Simulation summary

Ca1 O2(010) surface in C2/c, film 5.3 angstroms in thickness | DFT-LDA | ionisation energy: 3.39 eV
C1 Hf2 N4(10-11) surface in P-3m1, film 11.3 angstroms in thickness | DFT (r2SCAN) | EA: 2.69 eV
LaCN2F in Cmcm, (100) surface, 7.7 Å film | optPBE-vdW (remark: doubtful: it includes the strain energy of another functional's geometry) | E_surf: 0.78 J/m2
Cu1 Ir2 Pd1 in F222 | mBEEF | average volume per atom: 13.3 Å^3/atom
MnAl5 in P6322, (10-10) surface, 8.2 Å film | DFT (PBEsol) (remark: doubtful) | average nearest-neighbor distance: 2.539 Å | slab thickness between the outermost nuclei: 7.062 Å | minimum interatomic distance: 2.389 Å
Al1 Ga1 S2 Se1 in Cm, Cd atom occupying an Al lattice site (Cd_Al), 1-in-6 replacement | DFT (PBEsol) | substitution energy: 1.93 eV
1T-PtS2, Ru atom occupying a Pt lattice site (Ru_Pt), 1-in-9 replacement | r2SCAN+D3(BJ) | unit-cell parameter a: 3.558 Å | length of lattice vector c: 4.880 Å | ⟨d⟩ from the doped site to its 6 NNs: 2.368 Å | volume change per atom: -3.712 %
TaSe2H in R3m, sheet, 3 layers | DFT-LDA (remark: doubtful) | EA: 4.05 eV